| Formula | System | Method | Remark | Result |
|---|---|---|---|---|
| stack of amorphous HfO2 on amorphous SiO2 (model 2) | interface 2 | TASK | one small model of the interface; the same calculation in HSE06 missed its lab check | valence band offset, E$_{V}$(a-HfO$_{2}$) − E$_{V}$(a-SiO$_{2}$) 0.51 eV; conduction band edge offset between amorphous HfO$_{2}$ and amorphous SiO$_{2}$ (positive when the HfO$_{2}$ edge is lower) 2.66 eV |
| gas-phase reaction TiMe(NMe2)3 → Ti(NMe2)3 + Me | - | ωB97M(2)//PBE0-D3(BJ) | - | bond strength as the dissociation enthalpy at T = 298 K 280.9 kJ/mol |
| t-phase Hf$_{0.5}$Zr$_{0.5}$O$_{2}$ (space group P42/nmc) with 6.25 cation% Y and 6.25 cation% Ta | clamped to the polar phase's (001) plane at 0% biaxial strain, in its own lowest orientation, one quasi-random Hf14Zr14Y2Ta2O64 cell | r2SCAN+rVV10 | not checked against measurements | calculated band gap E$_{g}$ (counting any defect levels) 4.4 eV |
| H$_{2}$S adsorbed at bare 4H-SiC (11-20) | coverage 0.93 per nm², reacted: split into SH (on Si) and H (on C), 1 S-H bond opened | ωB97M-V//r2SCAN+rVV10 | the same calculation in r2SCAN+rVV10 missed its lab check; other products may be lower | reactive chemisorption energy, gas-phase reference (negative = exothermic) -3.09 eV |
| (2×1) Si(100) with one fluorine atom chemisorbed on each atom of the surface dimers | etch step (*Si)2(*SiF)Si• + FNO(g) → (*Si)2(*SiF)SiF + NO(g) (the dangling bond taking F from FNO), 1.18 nm² cell | r2SCAN+rVV10 | its k-points omit Γ, so the gap may be too wide | highest occupied level of the slab relative to the vacuum level before reaction -6.46 eV; LUMO level of the slab before the etch step (E$_{vac}$ = 0) -5.38 eV |
| TS for the homogeneous vapor-phase exchange of ligands that converts Zn(CH$_{3}$)$_{2}$ and SiH$_{2}$Cl$_{2}$ into Zn(CH$_{3}$)Cl and SiH$_{2}$ClCH$_{3}$ | singlet path | ωB97X-D3(BJ) | - | length of the Zn-C bond being cleaved 2.13 Å; order of the breaking zinc-carbon bond from Mayer analysis 0.52; length of the Si-Cl bond being cleaved 2.15 Å; order of the breaking silicon-chlorine bond from Mayer analysis 0.91; length of the developing zinc–chlorine bond 2.58 Å; Mayer's bond order for the nascent zinc-chlorine bond 0.28 |
| underdense amorphous InGaZnO$_{4}$ of density 5.53 g/cm³ | O atom (bonded to 3 Ga; 3.63 Å from the defect) at interstitial H (charge +1; as a hydroxyl; nearest metals Ga at 2.4 Å, Ga at 2.6 Å, Zn at 2.6 Å, Zn at 2.9 Å and Ga at 3.0 Å) | r²SCAN | not checked against measurements; a learned potential made the glass; without the cell's charged background, about 0.2 eV higher per unit of positive charge; with the core hole its sign may differ | initial-state O 1s core-level binding energy shift relative to the O average in the defect-free film 0.98 eV; change in the atom's initial-state O 1s binding energy on introducing the defect 0.12 eV |
| gaseous Ir(CH3O)Cl2 | - | PBE0-D3(BJ)//ωB97X-D3(BJ) | a ground state's spin is unsure; strong spin-orbit coupling is left out | relative energy of the triplet state (singlet taken as zero) 6.3 kJ/mol |